1. tetragonal (P42/nmc) ZrO₂:Sc,Cl with Sc at a cation-site fraction of 3.12% and Cl at an anion-site fraction of 1.56%, σ = 0, single SQS configuration, Zr₃₁ScO₆₃Cl: DFT-LDA (remark: not checked against measurements) mean optical permittivity 5.56
2. Al-doped tetragonal (P42/nmc) HfO₂ with Al on 12.5% of cation sites and compensating vacancies on 3.12% of O sites, epitaxially strained to the (111) plane of the polar phase at 0% biaxial strain, in its own lowest-energy orientation, single Hf₂₈Al₄O₆₂ SQS: DFT-LDA (remark: not checked against measurements; the tetragonal cell is distorted, and is tetragonal only on average) mean optical permittivity 4.86
3. t-Hf₀.₅Zr₀.₅O₂ (space group P42/nmc) with 3.12% Ge on cation sites and 1.56% uncompensated V_O per O site, σ = 0, single SQS configuration, Zr₁₆Hf₁₅GeO₆₃: r2SCAN meta-GGA (remark: not checked against measurements; the tetragonal cell is distorted, and is tetragonal only on average) mean optical permittivity 4.94
4. monoclinic (P21/c) HfO2 with Tb on 12.5% of the cation sites and compensating vacancies on 3.12% of the O sites, stress-free, one quasi-random Hf28Tb4O62 cell: DFT (PBEsol) (remark: not checked against measurements) mean optical permittivity 4.83
5. Hf₀.₅Zr₀.₅O₂, tetragonal, S.G. P42/nmc, 12.5% of cation sites occupied by Ce, epitaxially strained to the (111) plane of the polar phase at +2% biaxial strain, in its own lowest-energy orientation, single Hf₁₄Zr₁₄Ce₄O₆₄ SQS: r2SCAN+rVV10 (remark: not checked against measurements; the tetragonal cell is distorted, and is tetragonal only on average) mean optical permittivity 5.16
6. Hf₀.₅Zr₀.₅O₂, tetragonal, S.G. P42/nmc, 6.25% of cation sites occupied by Ce, epitaxially strained to the (111) plane of the polar phase at -1% biaxial strain, in its own lowest-energy orientation, single Hf₁₅Zr₁₅Ce₂O₆₄ SQS: DFT-LDA (remark: not checked against measurements) mean optical permittivity 5.58
7. Ca-doped tetragonal (P42/nmc) ZrO₂ with Ca on 3.12% of cation sites and compensating vacancies on 1.56% of O sites, epitaxially strained to the (111) plane of the polar phase at -1% biaxial strain, in its own lowest-energy orientation, single Zr₃₁CaO₆₃ SQS: DFT-LDA (remark: not checked against measurements) mean optical permittivity 5.52
8. tetragonal (P42/nmc) Hf0.5Zr0.5O2 with Zn on 6.25% of the cation sites and compensating vacancies on 3.12% of the O sites, stress-free, one quasi-random Hf15Zr15Zn2O62 cell: r2SCAN+rVV10 (remark: not checked against measurements) mean optical permittivity 4.84
9. HfO₂:Y,Si (P21/c monoclinic), Y on 12.5% and Si on 6.25% of cation sites, compensating vacancies on 3.12% of O sites, σ = 0, single SQS configuration, Hf₂₆Y₄Si₂O₆₂: DFT (PBEsol) (remark: not checked against measurements) mean optical permittivity 4.68
10. tetragonal (P42/nmc) Hf0.5Zr0.5O2 with Sc on 6.25% of the cation sites and compensating vacancies on 1.56% of the O sites, stress-free, one quasi-random Hf15Zr15Sc2O63 cell: r2SCAN+rVV10 (remark: not checked against measurements) mean optical permittivity 4.91
11. Dy-doped tetragonal (P42/nmc) ZrO₂ with Dy on 6.25% of cation sites and compensating vacancies on 1.56% of O sites, σ = 0, single SQS configuration, Zr₃₀Dy₂O₆₃: HSE06 hybrid DFT (remark: not checked against measurements) mean optical permittivity 4.68
12. monoclinic (P21/c) ZrO2 with Ti on 9.38% of the cation sites, stress-free, one quasi-random Zr29Ti3O64 cell: r2SCAN meta-GGA (remark: not checked against measurements) mean optical permittivity 5.00
13. Mg-doped tetragonal (P42/nmc) HfO₂ with Mg on 3.12% of cation sites and compensating vacancies on 1.56% of O sites, σ = 0, single SQS configuration, Hf₃₁MgO₆₃: DFT (PBEsol) (remark: not checked against measurements; the tetragonal cell is distorted, and is tetragonal only on average; the cell is held, and may deform if free) mean optical permittivity 5.09
14. polar orthorhombic (Pca21) ZrO2 with La on 6.25% of the cation sites and Mo on 3.12% of the cation sites, stress-free, one quasi-random Zr29La2MoO64 cell: DFT-LDA (remark: not checked against measurements) mean optical permittivity 5.61
15. tetragonal Y:HfO₂ (space group P42/nmc) with 12.5% Y on the cation sublattice, 3.12% compensating vacancies on the O sublattice and sequential dopant filling of adjacent cation layers perpendicular to the polar phase's c axis, Hf₂₈Y₄O₆₂ supercell, cell shape and volume relaxed to zero stress: DFT-LDA (remark: not checked against measurements; the tetragonal cell is distorted, and is tetragonal only on average) mean optical permittivity 5.04
16. Bi-doped tetragonal (P42/nmc) Hf₀.₅Zr₀.₅O₂ with Bi on 12.5% of cation sites and compensating vacancies on 3.12% of O sites, σ = 0, single SQS configuration, Hf₁₄Zr₁₄Bi₄O₆₂: DFT-LDA (remark: not checked against measurements; the tetragonal cell is distorted, and is tetragonal only on average) mean optical permittivity 5.62